Simulation summary

Compound; Symmetry; Case; Theory; Result
Sc2GaAl; Fm-3m; spin-orbit: if heavy; DFT-r2SCAN; "r2SCAN electron-phonon resistivity at 300 K in the lowest-resistivity direction, including any SOC correction 19.84 μΩ·cm; r2SCAN electrical resistivity anisotropy ratio (max/min, including any SOC correction) 1.00; ρ_ph(77 K) from Ziman's resistivity formula 3.43 μΩ·cm; (1/ρ)(dρ/dT) of the phonon-limited resistivity at 300 K in r2SCAN with any SOC correction 0.361 % per K; electron transport relaxation time τ_tr at 300 K (Drude model, r2SCAN, incl. any SOC correction) 18.0 fs; ħω_p (r2SCAN, incl. any SOC correction) 3.70 eV"
LaZn₃Si; I4mm; spin-orbit: if heavy; DFT-r2SCAN; "r2SCAN electron-phonon resistivity at 300 K in the lowest-resistivity direction, including any SOC correction 19.50 μΩ·cm; r2SCAN electrical resistivity anisotropy ratio (max/min, including any SOC correction) 2.24; electrical resistivity due to phonon scattering at 77 K in the Ziman approximation, using r2SCAN with any correction for spin-orbit interaction 4.12 μΩ·cm; (1/ρ)(dρ/dT) of the phonon-limited resistivity at 300 K in r2SCAN with any SOC correction 0.359 % per K; electron transport relaxation time τ_tr at 300 K (Drude model, r2SCAN, incl. any SOC correction) 13.2 fs; ħω_p (r2SCAN, incl. any SOC correction) 3.94 eV"
ScTi₂Ru₃; P4/mmm; spin-orbit: if heavy; DFT-r2SCAN; "r2SCAN electron-phonon resistivity at 300 K in the lowest-resistivity direction, including any SOC correction 4.65 μΩ·cm; r2SCAN electrical resistivity anisotropy ratio (max/min, including any SOC correction) 1.14; electrical resistivity due to phonon scattering at 77 K in the Ziman approximation, using r2SCAN with any correction for spin-orbit interaction 0.60 μΩ·cm; (1/ρ)(dρ/dT) of the phonon-limited resistivity at 300 K in r2SCAN with any SOC correction 0.380 % per K; electron transport relaxation time τ_tr at 300 K (Drude model, r2SCAN, incl. any SOC correction) 35.6 fs; ħω_p (r2SCAN, incl. any SOC correction) 5.32 eV"